DFT results

Formula  System  Theory  Remark  Kinetic energy of the reflected helium atom [eV]  Scattered He energy normalized to its incident energy [%]  Outgoing angle of the reflected helium atom with respect to the surface normal [deg]  Scattering angle of reflected He relative to the incident direction [deg]
clean W(100)  one impact of a neutral 8 eV He atom, incident along the normal, on a line that passes 0.19 Å from W 1.5 Å below the top and 0.21 Å from W 4.7 Å below the top, slab at 0 K  r²SCAN molecular dynamics  not checked against measurements; one trajectory, not a mean  7.37  92.1  21  159